DFT results

formula  symmetry  system  method  rigidity modulus [GPa]  Young's modulus E [GPa]
LiTb2Pd5  I4/mmm  -  DFT (r2SCAN)  57  147
tetragonal Ag2AlCdTe4  I-42m, tetragonal  ISPIN = 1  r2SCAN+rVV10  9.6  26.9
trigonal HHfN2Zr2  P-3m1, trigonal  -  r2SCAN+rVV10  81  215
triclinic B12FeO54S11  P1, triclinic  -  r2SCAN+rVV10  40  90
ThFe2SiC  Cmcm  -  DFT (r2SCAN)  90  223
TaSe4  P4/mcc  -  r2SCAN+rVV10  41  100
monoclinic InS4Sb  P2/m, monoclinic  -  r2SCAN+rVV10  21  53
C1b AuMnSn  -  -  DFT (r2SCAN)  29  78
monoclinic Cu10Hg3Pb5S20Zn2  C2, monoclinic  -  DFT (r2SCAN)  22  59
tetragonal LiRh2Si2  P4/mbm, tetragonal  -  DFT-PBEsol  77  202
monoclinic GeSiTi  C2/c, monoclinic  -  DFT (r2SCAN)  106  251
tetragonal CoNa2O7P2  P-421m, tetragonal  -  r2SCAN+U  17  45
LiBiGe3Te5  Cm  -  DFT (r2SCAN)  16  39
rhombohedral Hf2N3Zr2  R-3m, rhombohedral  -  DFT (r2SCAN)  141  350
tetragonal Hf3PdTc2  P4/mmm, tetragonal  -  DFT-PBEsol  83  216
cubic Mo24PSi7  Im-3, cubic  -  DFT-PBEsol  136  349